First-principles data

Rb2HgCdCl6 (rubidium mercury cadmium chloride) (I4/m) / r2SCAN+rVV10 / V/N: 27.7 Å^3/atom